Within LAK, ordered Hf0.25Zr0.75N (C2/m, no. 12) (under uniaxial strain of +2.4% in the [010] direction) is found to have an electronic density of states near the Fermi level (within about 0.2 eV) of 0.309 states/eV per atom.
Within PBE, InBAsSb (R3m, no. 160) (pressure: 3 GPa) is found to have an electronic density of states near the Fermi level (within about 0.2 eV) of 0.329 states/eV per atom and a mean Fermi speed of 9.338 10⁵ m/s.
Within PW91, GaSb3N4 (P-43m, no. 215) is found to have an electronic density of states near the Fermi level (within about 0.2 eV) of 0.451 states/eV per atom.
intermetallic IrCo2NiAl4 (Pmmm, no. 47) was studied in r2SCAN, where its electronic density of states near the Fermi level (within about 0.2 eV) equals 0.276 states/eV per atom, its degree of spin polarisation around E_F equals 26.32 % and its largest atomic spin magnetic moment equals 0.830 μ_B.